{"compound": "CdHg₄Se₄Te", "space_group": "I4̄m2", "method": "PBEsol", "volume [Å³/atom]": 29.8}
{"compound": "Al₂As₃In₂N", "space_group": "P4̄m2", "method": "r2SCAN", "volume [Å³/atom]": 22.0}
{"compound": "HfIr₂Ni₂Zr", "space_group": "Pm", "method": "PET-OMat-S (machine-learned potential)", "volume [Å³/atom]": 15.9}
{"compound": "O₂SbZr₂", "space_group": "Fmmm", "method": "MACE-MPA-0 (machine-learned potential)", "volume [Å³/atom]": 15.8}
{"compound": "Al₄PtRu₃", "space_group": "R3̄m", "method": "PBEsol", "volume [Å³/atom]": 13.3}
{"compound": "MgTe₂Zn", "space_group": "Pmn2₁", "method": "HSE06", "volume [Å³/atom]": 31.3}
{"compound": "BaLaP₂Pd₂", "space_group": "C2/m", "method": "r2SCAN", "volume [Å³/atom]": 22.7}
{"compound": "As₂Ca₃CdN₂Zn₂", "space_group": "Pm", "method": "r2SCAN", "volume [Å³/atom]": 18.9}
{"compound": "Ga₄SSe₂Te", "space_group": "Pm", "method": "rev-vdW-DF2", "volume [Å³/atom]": 25.8}
{"compound": "IrV₃Zr₂", "space_group": "R3̄m", "method": "optB88-vdW", "volume [Å³/atom]": 16.6}
{"compound": "Cu₂NiPd", "space_group": "R3̄m", "method": "SevenNet-l3i5 (machine-learned potential)", "volume [Å³/atom]": 12.6}
{"compound": "Cu₂Ni₄Pd", "space_group": "Cm", "method": "EAM (force field)", "volume [Å³/atom]": 11.8}
{"compound": "HgZnTe2", "space_group": "Pna21", "method": "r2SCAN", "volume [Å³/atom]": 31.8}
{"compound": "ScBi2SbTe6", "space_group": "Pm", "method": "HSE06+D3", "volume [Å³/atom]": 33.1}
{"compound": "L12 CrNi₃", "space_group": "Pm3̄m", "method": "r2SCAN", "volume [Å³/atom]": 11.0}
{"compound": "Cd₂SSe₅Zn₄", "space_group": "Cm", "method": "PET-OMat-S (machine-learned potential)", "volume [Å³/atom]": 25.0}
{"compound": "Cu₂Pd₄TiY", "space_group": "Pmm2", "method": "HSE12s", "volume [Å³/atom]": 15.7}
{"compound": "Ir₂NiO₆", "space_group": "P4₂/mnm", "method": "PET-OMat-S (machine-learned potential)", "volume [Å³/atom]": 10.8}
{"compound": "Rh4Cu2Ag3", "space_group": "Immm", "method": "PET-OMAD-S (machine-learned potential)", "volume [Å³/atom]": 14.1}
{"compound": "Cr₂Fe₆V", "space_group": "Immm", "method": "r2SCAN", "remark": "doubtful", "volume [Å³/atom]": 12.1}
{"compound": "Rb₄SeTe", "space_group": "R3̄m", "method": "r2SCAN", "volume [Å³/atom]": 47.8}
{"compound": "In3Ga2As2Sb3", "space_group": "I-4m2", "method": "PBEsol", "volume [Å³/atom]": 29.6}
{"compound": "AgCsS₂Zn", "space_group": "Cmme", "method": "r²SCAN-L", "volume [Å³/atom]": 26.6}
{"compound": "AlGa₂Ni₄Y", "space_group": "R3̄m", "method": "r2SCAN", "volume [Å³/atom]": 14.2}